tetragonal MoSi₂ (I4/mmm, tetragonal), free-standing 0.59 nm thick (101) film, 6-atomic-layer slab, Si-terminated on both sides, unrelaxed spacing of 0.99 Å to the subsurface Mo layer, ordered Cl adlayer of 7.4 atoms/nm² on the top surface by r²SCAN => Cl height above the topmost atom of the film 1.62 Å, shortest Cl–Si adsorbate–substrate distance 2.14 Å, shortest Cl–Mo adsorbate–substrate distance 2.61 Å